{"compound": "Hf2Zr2Ni3As8", "space_group": "P-4m2", "system": "Si substituting for As (site 3 of 4), 6.25% Si", "method": "PBEsol+DMFT", "largest persistent d-electron local moment in the paramagnet [μ_B]": 0.059, "max. instantaneous d moment [μ_B]": 0.978}
{"compound": "Zr5Sn3P", "space_group": "#193", "system": "As substitutional on P (AsP), sublattice concentration 1/4", "method": "r2SCAN", "substitution energy E_sub [eV]": 0.61}
{"compound": "Y2Au2Bi", "space_group": "#127", "method": "rev-vdW-DF2", "remark": "doubtful: it includes the strain energy of another functional's geometry", "E_form [eV/atom]": -0.86}
{"compound": "TaNb8", "space_group": "#139", "system": "(100) surface plane, 19.6 Å thick layer", "method": "r²SCAN+SOC", "WF [eV]": 3.55}
{"compound": "LiNbO3-type zinc metastannate", "method": "DD-RSH-CAM", "calculated widest DOS gap near the Fermi level EF [eV]": 4.189, "calculated electronic gap between occupied and empty levels [eV]": 4.189, "experiment": "band gap = 3.4 eV"}
{"compound": "Mg2Ga2S2Se3", "space_group": "#164", "system": "2D sheet, 1 monolayer", "method": "HSE06+D3", "cleaving energy [J/m2]": 0.21}
{"compound": "CuCo2As2O8", "space_group": "#2", "system": "(001) surface plane, 18.7 Å thick layer", "method": "HISS", "IP [eV]": 8.98}
{"compound": "Cd4SnS4Se", "space_group": "R3m", "system": "(11-20) surface, 3.9 Å film", "method": "r2SCAN", "IP [eV]": 6.05}
{"compound": "Nb6RuIn", "space_group": "#200", "method": "LAK", "electronic DOS in a window of about ±0.4 eV centered on the Fermi energy [states/eV per atom]": 0.683}
{"compound": "InBi4Te7", "space_group": "#164", "system": "neutral Te-site vacancy (VTe) (site 3 of 4), 36-atom supercell", "method": "rVV10", "electronic DOS in a window of about ±0.4 eV centered on the Fermi energy [states/eV per atom]": 0.338}
{"compound": "Cs2PbZn2S4", "space_group": "C2/m", "method": "r²SCAN+SOC", "remark": "doubtful: it includes the strain energy of another functional's geometry", "E_form [eV/atom]": -1.06}
{"compound": "Sb8Te3", "space_group": "#12", "method": "LDA", "electronic DOS in a window of about ±0.4 eV centered on the Fermi energy [states/eV per atom]": 0.180}
{"compound": "Pd5Zn4Al", "space_group": "#123", "system": "(110) surface plane, 8.8 Å thick layer", "method": "BEEF-vdW", "remark": "doubtful", "electronic DOS in a window of about ±0.2 eV centered on the Fermi energy [states/eV per atom]": 0.304}
{"compound": "Ta4Nb2C3", "space_group": "#157", "system": "neutral Nb self-interstitial (Nb(i)), relative to the pure elements, supercell of 27 atoms", "method": "PET-OMat-S (machine-learned potential)", "defect formation energy [eV]": 7.34}
{"compound": "LiAuS2", "space_group": "#12", "system": "(010) surface plane, 12.4 Å thick layer", "method": "HSEsol", "calculated VBM–CBM gap [eV]": 1.06}
{"compound": "TiTe (titanium monotelluride)", "space_group": "#129", "system": "neutral Ti self-interstitial (Ti(i)), Te-rich limit, 32-atom supercell", "method": "rVV10", "defect formation energy [eV]": 3.31}
{"compound": "YRh2Ga2", "space_group": "#67", "system": "Al substitutional on Ga (AlGa) (4-fold site), sublattice concentration 1/12", "method": "r²SCAN+SOC", "electronic DOS in a window of about ±0.4 eV centered on the Fermi energy [states/eV per atom]": 0.476}
{"compound": "Pd6CuIn", "space_group": "#123", "system": "Pt substitutional on Pd (PtPd) (next to 2 Cu, 2 In and 8 Pd), sublattice concentration 1/24", "method": "r2SCAN", "length of lattice vector a [Å]": 3.930, "unit-cell parameter c [Å]": 7.801, "average nearest-neighbor distance at the 12-coordinate dopant site [Å]": 2.772, "per-atom volume change ΔV/V0 [%]": 0.063}
{"compound": "Ba2Pt3PdGa4", "space_group": "#21", "system": "Sn substitutional on Ga (SnGa) (site 3 of 3), sublattice concentration 1/12", "method": "PBEsol", "electronic DOS in a window of about ±0.4 eV centered on the Fermi energy [states/eV per atom]": 0.547}
{"compound": "Sr2Cu2BiSb", "space_group": "#12", "method": "GAM", "remark": "doubtful: it includes the strain energy of another functional's geometry", "ΔE_mix vs. P63/mmc SrCuBi and P63/mmc SrCuSb [meV atom⁻¹]": 2.805}
{"compound": "Rb2PtAs2", "space_group": "#15", "method": "PBEsol", "calculated widest DOS gap near the Fermi level EF [eV]": 0.251, "calculated electronic gap between occupied and empty levels [eV]": 0.251}
{"compound": "Cd2Zn2SSe3", "space_group": "#160", "system": "Br substitutional on Se (BrSe) (next to 4 Zn), sublattice concentration 1/12", "method": "r2SCAN", "length of lattice vector a [Å]": 4.133, "unit-cell parameter c [Å]": 41.09, "average nearest-neighbor distance at the 4-coordinate dopant site [Å]": 2.728, "per-atom volume change ΔV/V0 [%]": 1.981}
{"compound": "Mg5S4Se", "space_group": "I4/mmm", "system": "Au substituting for Mg (next to 2 S and 4 Se), 1 in 25", "method": "r²SCAN+D4", "remark": "doubtful: the moment doesn't fit the electron count, so bands are partly filled on this k-mesh", "net spin magnetic moment per cell [μ_B]": 0.778, "maximum spin magnetic moment on a single atom [μ_B]": 0.227}
{"compound": "Mg2NiGa3", "space_group": "#63", "system": "(010) surface plane, 12.7 Å thick layer", "method": "vdW-DF2", "remark": "doubtful: it includes the strain energy of another functional's geometry", "E_surf [J/m2]": 0.63}